formula, space group, case, method, remark, result
rock-salt ScP, -, "neutral V(P) center, supercell size: 32 atoms", PBE, -, density of states within about 0.4 eV of the Fermi level 0.250 states/eV per atom
C15 CaAl2, Fd-3m, "neutral V(Al) center, supercell size: 24 atoms", revTPSS, -, density of states within about 0.4 eV of the Fermi level 0.494 states/eV per atom
tetragonal Cu3Ag, P4/mmm, "Au(Cu) center (site 1 of 2), 4.17% Au-doped, under -2% (001) epitaxial strain", PBEsol, -, density of states within about 0.4 eV of the Fermi level 0.283 states/eV per atom
rhombohedral ZrSn3Te8, R-3m, "As(Te) center (next to 3 Sn), 6.25% As-doped", r2SCAN, -, density of states within about 0.4 eV of the Fermi level 0.504 states/eV per atom
PtBiTe, P213, "neutral Te-on-Pt antisite, 24-atom cell", r2SCAN, -, density of states within about 0.4 eV of the Fermi level 0.391 states/eV per atom
Ba3TaTi2O9, P4/mmm, "neutral Ti interstitial, 30-atom cell", PBEsol, -, density of states within about 0.4 eV of the Fermi level 0.349 states/eV per atom
Cr3PtSe8, -, free-standing 2D crystal, PBE, -, density of states within about 0.4 eV of the Fermi level 0.595 states/eV per atom; spin polarisation near the Fermi level 66.69 %; largest spin moment on one atom 2.453 μB
tetragonal HfZrV4H8, I-4, -, BLYP, -, density of states within about 0.4 eV of the Fermi level 0.528 states/eV per atom; energy of mixing from HfV2H4 and ZrV2H4 in the I41/a structure -0.425 meV/atom
PbSiGe2, Pmn21, "neutral Pb vacancy, 32-atom cell", r2SCAN, -, density of states within about 0.4 eV of the Fermi level 0.238 states/eV per atom
orthorhombic TaMoS4, Pmmn, -, LDA, doubtful, density of states within about 0.4 eV of the Fermi level 0.430 states/eV per atom
trigonal PbGe7, P3m1, "P(Ge) center (site 1 of 7), 1-in-28 replacement", PBE, -, density of states within about 0.4 eV of the Fermi level 0.204 states/eV per atom
FeB-type TiSi, -, "Ge(Si) center, 12.5% Ge-doped", PBE, -, density of states within about 0.4 eV of the Fermi level 0.427 states/eV per atom